Simulation summary

orthorhombic Ti4BiN (Cmcm) by r²SCAN => N(EF) including spin-orbit coupling 0.39 per eV per atom
monoclinic Mg4Pt4Si3 (C2/c) by r²SCAN => Pt 5d PDOS at EF (states/eV/Pt atom) 0.11, Si 3p PDOS at EF (states/eV/Si atom) 0.22